First-principles data

Q: What does r2SCAN-D4//ωB97X-D3(BJ) give for gaseous Ti(C5Me5)(OMe) (name: methoxo(pentamethylcyclopentadienyl)titanium) (remark: not checked against measurements; a ground state's spin is unsure; more diffuse functions might bind the anion more)?
A: The adiabatic electron affinity is 0.13 eV and the vertical photodetachment energy of the anion is 0.11 eV.